Ba2PtAuAs2 (P-6m2) / r²SCAN+rVV10 / 4s orbital population per As atom (occupied states): 1.8 / band center ε_4s − EF of occupied As states: -10.68 eV / 4p orbital population per As atom (occupied states): 4.3 / band center ε_4p − EF of occupied As states: -2.62 eV
C20H22N2O10S2Zn (C2/m) / r²SCAN+rVV10 / 2p orbital population per N atom (occupied states): 3.7 / barycentre of the filled part of the N 2p band referenced to the valence band edge Ev: -4.46 eV / 1s orbital population per H atom (occupied states): 0.6 / barycentre of the filled part of the H 1s band referenced to the valence band edge Ev: -6.14 eV / 3d orbital population per Zn atom (occupied states): 10 / barycentre of the filled part of the Zn 3d band referenced to the valence band edge Ev: -4.03 eV
O9P2SiV (P4/ncc) / r²SCAN+U / 2p orbital population per O atom (occupied states): 4.9 / barycentre of the filled part of the O 2p band referenced to the valence band edge Ev: -4.65 eV
AgAsCuS4 (I-4) / r2SCAN / 4p orbital population per As atom (occupied states): 2.7 / 3p orbital population per S atom (occupied states): 4.6 / band center ε_3p − EF of occupied S states: -3.02 eV
Cl8Ge2KV (P-1) / r²SCAN+U+rVV10 / 3p orbital population per K atom (occupied states): 6.0 / barycentre of the filled part of the K 3p band referenced to the valence band edge Ev: -12.62 eV / 4s orbital population per Ge atom (occupied states): 1.9 / barycentre of the filled part of the Ge 4s band referenced to the valence band edge Ev: -5.80 eV / 4p orbital population per Ge atom (occupied states): 1.5 / 3d orbital population per V atom (occupied states): 3.4
MgSi2Th (I4_1/amd) / r2SCAN / 6d orbital population per Th atom (occupied states): 3.0 / band center ε_6d − EF of occupied Th states: -2.96 eV / 5f orbital population per Th atom (occupied states): 0.6 / band center ε_5f − EF of occupied Th states: -1.47 eV / 3p orbital population per Si atom (occupied states): 3.0 / band center ε_3p − EF of occupied Si states: -3.61 eV
PtS3Te4Y8 (R-3m) / r²SCAN+rVV10 / 4d orbital population per Y atom (occupied states): 2.2 / band center ε_4d − EF of occupied Y states: -3.23 eV / 5d orbital population per Pt atom (occupied states): 8.9 / band center ε_5d − EF of occupied Pt states: -3.86 eV / 5s orbital population per Te atom (occupied states): 1.6 / band center ε_5s − EF of occupied Te states: -12.47 eV
AgAs4Ba3 (Immm) / r²SCAN+rVV10 / 4p orbital population per As atom (occupied states): 4.3 / band center ε_4p − EF of occupied As states: -2.30 eV
Cl6Mo2NaO2 (C2/m) / r²SCAN+U+rVV10 / 4d orbital population per Mo atom (occupied states): 3.9 / band center ε_4d − EF of occupied Mo states: -4.21 eV / 2p orbital population per O atom (occupied states): 4.7 / band center ε_2p − EF of occupied O states: -4.63 eV / 3p orbital population per Cl atom (occupied states): 5.4 / band center ε_3p − EF of occupied Cl states: -2.87 eV
Eu2In (Pnma) / r2SCAN / 5d orbital population per Eu atom (occupied states): 1.4 / band center ε_5d − EF of occupied Eu states: -1.50 eV / 4f orbital population per Eu atom (occupied states): 6.9 / band center ε_4f − EF of occupied Eu states: -0.43 eV / 5s orbital population per In atom (occupied states): 1.1 / band center ε_5s − EF of occupied In states: -5.19 eV
PrFeSi2 (Cmcm) / r2SCAN / 5d orbital population per Pr atom (occupied states): 2.4 / band center ε_5d − EF of occupied Pr states: -2.65 eV / 3d orbital population per Fe atom (occupied states): 6.8 / band center ε_3d − EF of occupied Fe states: -2.36 eV / 3p orbital population per Si atom (occupied states): 2.9 / band center ε_3p − EF of occupied Si states: -3.48 eV
Al2Rb2SiSn (P4mm) / r2SCAN / 4p orbital population per Rb atom (occupied states): 6.0 / band center ε_4p − EF of occupied Rb states: -12.72 eV / 3p orbital population per Al atom (occupied states): 1.9 / band center ε_3p − EF of occupied Al states: -4.06 eV / 5s orbital population per Sn atom (occupied states): 1.4 / band center ε_5s − EF of occupied Sn states: -6.87 eV
CsCl-type ZnZr / r2SCAN / 4d orbital population per Zr atom (occupied states): 3.5 / band center ε_4d − EF of occupied Zr states: -1.73 eV / 3d orbital population per Zn atom (occupied states): 9.9 / band center ε_3d − EF of occupied Zn states: -7.30 eV
NpO6Pb2Tl2 (C2/m) / r²SCAN+U / 6p orbital population per Pb atom (occupied states): 1.0 / barycentre of the filled part of the Pb 6p band referenced to the valence band edge Ev: -2.88 eV / 6d orbital population per Np atom (occupied states): 1.7 / barycentre of the filled part of the Np 6d band referenced to the valence band edge Ev: -3.68 eV / 5f orbital population per Np atom (occupied states): 3.6 / barycentre of the filled part of the Np 5f band referenced to the valence band edge Ev: -1.40 eV
Tl3SrCd2F9 (P-3m1) / r2SCAN / 6s orbital population per Tl atom (occupied states): 1.9 / barycentre of the filled part of the Tl 6s band referenced to the valence band edge Ev: -1.92 eV / 6p orbital population per Tl atom (occupied states): 0.4 / barycentre of the filled part of the Tl 6p band referenced to the valence band edge Ev: -2.08 eV / 4d orbital population per Cd atom (occupied states): 9.9 / barycentre of the filled part of the Cd 4d band referenced to the valence band edge Ev: -4.93 eV
Mn2Te4Zr (C2/m) / r²SCAN+rVV10 / 3d orbital population per Mn atom (occupied states): 5.4 / band center ε_3d − EF of occupied Mn states: -3.42 eV / 4d orbital population per Zr atom (occupied states): 2.9 / band center ε_4d − EF of occupied Zr states: -2.88 eV / 5s orbital population per Te atom (occupied states): 1.8 / band center ε_5s − EF of occupied Te states: -11.33 eV
Au3Ba2SbSn4 (P-4m2) / r2SCAN / 5p orbital population per Ba atom (occupied states): 6.0 / band center ε_5p − EF of occupied Ba states: -14.10 eV / 5d orbital population per Au atom (occupied states): 9.7 / band center ε_5d − EF of occupied Au states: -4.85 eV / 5s orbital population per Sn atom (occupied states): 1.7 / band center ε_5s − EF of occupied Sn states: -7.27 eV
CsO5SeV (P2_1) / r2SCAN / 5p orbital population per Cs atom (occupied states): 6.0 / barycentre of the filled part of the Cs 5p band referenced to the valence band edge Ev: -5.55 eV / 3d orbital population per V atom (occupied states): 3.0 / barycentre of the filled part of the V 3d band referenced to the valence band edge Ev: -2.58 eV / 4p orbital population per Se atom (occupied states): 2.1 / barycentre of the filled part of the Se 4p band referenced to the valence band edge Ev: -4.51 eV
CdGeK2Te4 (I-42m) / r²SCAN+rVV10 / 4p orbital population per Ge atom (occupied states): 2.5 / 5s orbital population per Te atom (occupied states): 1.8 / barycentre of the filled part of the Te 5s band referenced to the valence band edge Ev: -10.22 eV / 5p orbital population per Te atom (occupied states): 4.7 / barycentre of the filled part of the Te 5p band referenced to the valence band edge Ev: -1.58 eV
Ge4IrRh3 (Pm) / r2SCAN / 4p orbital population per Ge atom (occupied states): 2.6 / band center ε_4p − EF of occupied Ge states: -3.87 eV
Sc4Ru2PtIn (R-3m) / r2SCAN / 5s orbital population per In atom (occupied states): 1.2 / band center ε_5s − EF of occupied In states: -6.44 eV / 5p orbital population per In atom (occupied states): 2.6 / band center ε_5p − EF of occupied In states: -2.51 eV
La2Pd4InSi3 (P-4m2) / r2SCAN / 5s orbital population per In atom (occupied states): 1.1 / band center ε_5s − EF of occupied In states: -5.97 eV / 5p orbital population per In atom (occupied states): 2.0 / band center ε_5p − EF of occupied In states: -3.16 eV / 3p orbital population per Si atom (occupied states): 2.8 / band center ε_3p − EF of occupied Si states: -3.09 eV
GeIn2Na2Se6 (Cc) / r²SCAN+rVV10 / 5s orbital population per In atom (occupied states): 1.0 / barycentre of the filled part of the In 5s band referenced to the valence band edge Ev: -5.50 eV / 5p orbital population per In atom (occupied states): 1.6 / 4s orbital population per Ge atom (occupied states): 1.3 / barycentre of the filled part of the Ge 4s band referenced to the valence band edge Ev: -9.07 eV / 4p orbital population per Ge atom (occupied states): 2.3
C15H14N2O5W (P2_1) / r²SCAN+rVV10 / 2p orbital population per C atom (occupied states): 2.6 / barycentre of the filled part of the C 2p band referenced to the valence band edge Ev: -5.31 eV / 2p orbital population per O atom (occupied states): 4.4 / barycentre of the filled part of the O 2p band referenced to the valence band edge Ev: -6.37 eV
Zr5CoSb3 (P63/mcm) / r2SCAN / 5p orbital population per Sb atom (occupied states): 3.6 / band center ε_5p − EF of occupied Sb states: -3.75 eV
BaN3NaU (C2/c) / r2SCAN / 2p orbital population per N atom (occupied states): 4.0 / barycentre of the filled part of the N 2p band referenced to the valence band edge Ev: -2.10 eV
ScNiRhGa (F-43m) / r2SCAN / 3d orbital population per Sc atom (occupied states): 1.9 / band center ε_3d − EF of occupied Sc states: -2.80 eV / 3d orbital population per Ni atom (occupied states): 8.8 / band center ε_3d − EF of occupied Ni states: -2.28 eV / 4d orbital population per Rh atom (occupied states): 8.4 / band center ε_4d − EF of occupied Rh states: -2.97 eV
Li2ZnSe2 (P3m1) / r²SCAN+rVV10 / 3d orbital population per Zn atom (occupied states): 10 / barycentre of the filled part of the Zn 3d band referenced to the valence band edge Ev: -6.44 eV / 4p orbital population per Se atom (occupied states): 5.3 / barycentre of the filled part of the Se 4p band referenced to the valence band edge Ev: -1.99 eV
MgPdAgGa (F-43m) / r2SCAN / 4d orbital population per Pd atom (occupied states): 9.5 / band center ε_4d − EF of occupied Pd states: -3.28 eV / 4d orbital population per Ag atom (occupied states): 9.8 / band center ε_4d − EF of occupied Ag states: -5.71 eV / 4s orbital population per Ga atom (occupied states): 1.4 / band center ε_4s − EF of occupied Ga states: -6.97 eV
Ag5Au12Ba2 (R-3m) / r2SCAN / 5p orbital population per Ba atom (occupied states): 6.0 / band center ε_5p − EF of occupied Ba states: -13.71 eV / 4d orbital population per Ag atom (occupied states): 9.9 / band center ε_4d − EF of occupied Ag states: -4.78 eV / 5d orbital population per Au atom (occupied states): 9.8 / band center ε_5d − EF of occupied Au states: -4.35 eV
HK2NO6S2 (C2/c) / r2SCAN / 3p orbital population per S atom (occupied states): 1.4 / barycentre of the filled part of the S 3p band referenced to the valence band edge Ev: -6.62 eV / 2p orbital population per O atom (occupied states): 4.9 / barycentre of the filled part of the O 2p band referenced to the valence band edge Ev: -2.85 eV
Hf5Sb9 (P4/n) / r2SCAN / 5d orbital population per Hf atom (occupied states): 3.2 / band center ε_5d − EF of occupied Hf states: -2.53 eV / 5s orbital population per Sb atom (occupied states): 1.6 / band center ε_5s − EF of occupied Sb states: -9.52 eV / 5p orbital population per Sb atom (occupied states): 3.4 / band center ε_5p − EF of occupied Sb states: -3.12 eV